Computed values

We ran r²SCAN on HSE06 geometries on a nearest-neighbor Al<sub>Zr</sub>–Ga<sub>Hf</sub> pair in ordered Hf<sub>0.5</sub>Zr<sub>0.5</sub>O<sub>2</sub> [Pc, monoclinic] (polar orthorhombic phase, Hf and Zr in alternate (001) planes, charge -1, spin 1/2, about C1 symmetry, nucleus: O with 2 Zr at 2.01 to 2.24 Å and 1 Hf at 2.13 Å, 2.63 Å from the atom with the most spin) (remark: this charge is never the stable one) and found that its quadrupole coupling eQVzz/h of ¹⁷O is 1.58 MHz and its net spin on the atom (in its Voronoi cell) is 0.071 electrons. When Ca on Al's site next to a vacancy of O in alpha-Al2O3 [R-3c] (charge 0, spin 1/2, about C1 symmetry, nucleus: O with 4 Al at 1.87 to 1.98 Å, 3.28 Å from the atom with the most spin) is calculated with r²SCAN on HSE06 geometries, the quadrupole coupling eQVzz/h of ¹⁷O is 2.17 MHz and the net spin on the atom (in its Voronoi cell) is 0.056 electrons. We ran HSE06 hybrid DFT on a nearest-neighbor N<sub>O</sub>–N<sub>O</sub> pair in indium gallium zinc oxide (InGaZnO<sub>4</sub>) [P2/m, monoclinic] (Ga and Zn ordered in rows, charge +1, spin 1/2, on the O site with 2 Ga and 2 Zn at a mean 1.99 Å and the O site with 2 Ga and 2 Zn at a mean 1.99 Å, about C2h symmetry, nucleus: O with 2 Ga at 1.88 to 2.16 Å and 2 Zn at 1.97 to 1.99 Å, 3.32 Å from the atom with the most spin, mean of 4 alike) (remark: the sign means little, as η is near 1) and found that its quadrupole coupling eQVzz/h of ¹⁷O is 2.56 MHz and its field-gradient asymmetry η is 0.93. We ran r²SCAN on HSE06 geometries on Ca on Y's site next to Ge on Y's site in cubic Y2O3 [Ia-3] (charge +2, spin 1, on the Y site with 6 O at a mean 2.28 Å and the Y site with 6 O at a mean 2.28 Å, about C1 symmetry, nucleus: O with 3 Y at 2.25 to 2.35 Å, 4.65 Å from the atom with the most spin) and found that its quadrupole coupling eQVzz/h of ¹⁷O is -13.2 MHz and its net spin on the atom (in its Voronoi cell) is 0.743 electrons. We ran r²SCAN on HSE06 geometries on a nearest-neighbor Sc<sub>Hf</sub>–Si<sub>Hf</sub> pair in hafnium dioxide (HfO<sub>2</sub>) [Pca2<sub>1</sub>, orthorhombic] (charge 0, spin 1/2, about C1 symmetry, nucleus: O with 1 Si at 1.77 Å, 1 Sc at 2.57 Å and 1 Hf at 2.65 Å, with the most spin) (remark: a lower, rearranged state exists; the electron may be partly the host's own) and found that its quadrupole coupling eQVzz/h of ¹⁷O is -11.0 MHz and its net spin on the atom (in its Voronoi cell) is 0.730 electrons. When a nearest-neighbor Si<sub>Zr</sub>–H<sub>i</sub> pair in monoclinic zirconium oxide [P2<sub>1</sub>/c, monoclinic] (charge 0, spin 1/2, about C1 symmetry, nucleus: O with 1 Si at 1.63 Å and 2 Zr at 2.13 to 2.24 Å, 1.63 Å from the atom with the most spin) is calculated with r²SCAN on HSE06 geometries (remark: this charge is never the stable one), the quadrupole coupling eQVzz/h of ¹⁷O is -2.95 MHz and the net spin on the atom (in its Voronoi cell) is 0.049 electrons. We ran r²SCAN on HSE06 geometries on a nearest-neighbor Fe<sub>Ga</sub>–Mg<sub>Ga</sub> pair in β-gallia (charge -1, spin 5/2, on the Ga site with 6 O at a mean 2.00 Å and the Ga site with 6 O at a mean 2.00 Å, about C1 symmetry, nucleus: O with 2 Ga at 1.84 to 1.97 Å, 1 Fe at 2.07 Å and 1 Mg at 2.14 Å, 2.07 Å from the atom with the most spin) (remark: the sign means little, as η is near 1) and found that its quadrupole coupling eQVzz/h of ¹⁷O is -3.30 MHz. When the point defect Os<sub>Ti</sub> in rutile titania (charge +1, spin 3/2, about D2h symmetry, nucleus: O with 3 Ti at 1.89 to 2.01 Å, 4.61 Å from the atom with the most spin, mean of 4 alike) is calculated with HSE06 hybrid DFT (remark: the sign means little, as η is near 1), the quadrupole coupling eQVzz/h of ¹⁷O is 1.69 MHz and the field-gradient asymmetry η is 0.93. When a nearest-neighbor O<sub>C</sub>–S<sub>C</sub> pair in 4H-carborundum (4H polytype, charge +1, spin 1/2, on the hexagonal site of C and the hexagonal site of C, about C1 symmetry, nucleus: O with 3 Si at 1.77 to 1.87 Å, part of the defect, 1.81 Å from the atom with the most spin) is calculated with r²SCAN on HSE06 geometries (remark: probably depends on the cell's size; sensitive to the k-mesh), the quadrupole coupling eQVzz/h of ¹⁷O is 6.49 MHz and the net spin on the atom (in its Voronoi cell) is 0.025 electrons. When a nearest-neighbor C<sub>O</sub>–K<sub>i</sub> pair in α-quartz silicon dioxide (charge +1, spin 1, about C1 symmetry, nucleus: O with 2 Si at 1.61 to 1.62 Å, 2.77 Å from the atom with the most spin) is calculated with r²SCAN on HSE06 geometries, the quadrupole coupling eQVzz/h of ¹⁷O is -4.92 MHz and the net spin on the atom (in its Voronoi cell) is 0.037 electrons. We ran r²SCAN on HSE06 geometries on the point defect Co<sub>Ge</sub> in rutile germanium oxide [P4<sub>2</sub>/mnm, tetragonal] (charge -2, spin 3/2, about D2h symmetry, nucleus: O with 2 Ge at 1.81 Å and 1 Co at 2.01 Å, 2.01 Å from the atom with the most spin, mean of 2 alike) and found that its quadrupole coupling eQVzz/h of ¹⁷O is 6.62 MHz and its net spin on the atom (in its Voronoi cell) is 0.048 electrons. When a nearest-neighbor Sc<sub>Mg</sub>–Sc<sub>Mg</sub> pair in rock-salt magnesia (charge 0, spin 1, about D2h symmetry, nucleus: O with 5 Mg at 2.07 to 2.12 Å and 1 Sc at 2.25 Å, 2.25 Å from the atom with the most spin, mean of 4 alike) is calculated with HSE06 hybrid DFT (remark: the sign means little, as η is near 1), the quadrupole coupling eQVzz/h of ¹⁷O is 0.26 MHz and the field-gradient asymmetry η is 0.99. We ran HSE06 hybrid DFT on N on O's site next to a vacancy of La in hexagonal La2O3 [P-3m1] (charge -3, spin 1/2, on the O site with 6 La at a mean 2.73 Å, about C1 symmetry, nucleus: O with 3 La at 2.28 to 2.31 Å, 3.44 Å from the atom with the most spin, mean of 2 alike) (remark: the sign means little, as η is near 1) and found that its quadrupole coupling eQVzz/h of ¹⁷O is 0.96 MHz and its field-gradient asymmetry η is 0.90. When a nearest-neighbor Al<sub>Si</sub>–F<sub>O</sub> pair in hafnon (hafnium orthosilicate) (charge +1, spin 1/2, about C1 symmetry, nucleus: O with 1 Si at 1.63 Å and 2 Hf at 2.11 to 2.32 Å, 2.79 Å from the atom with the most spin) is calculated with r²SCAN on HSE06 geometries, the quadrupole coupling eQVzz/h of ¹⁷O is 2.57 MHz and the net spin on the atom (in its Voronoi cell) is 0.046 electrons. We ran r²SCAN on HSE06 geometries on a nearest-neighbor Ag<sub>Zn</sub>–V<sub>Zn</sub> pair in wurtzite zinc(II) oxide (charge 0, spin 1/2, about Cs symmetry, nucleus: O with 4 Zn at 1.98 Å, 2.98 Å from the atom with the most spin) (remark: the sign means little, as η is near 1) and found that its quadrupole coupling eQVzz/h of ¹⁷O is -0.55 MHz. We ran r²SCAN on HSE06 geometries on interstitial H next to interstitial H in ZrSiO4 [I41/amd] (charge +1, spin 1/2, about C1 symmetry, nucleus: O with 1 Si at 1.61 Å and 2 Zr at 2.17 to 2.20 Å, 2.17 Å from the atom with the most spin) (remark: this charge is never the stable one; the sign means little, as η is near 1) and found that its quadrupole coupling eQVzz/h of ¹⁷O is 2.43 MHz.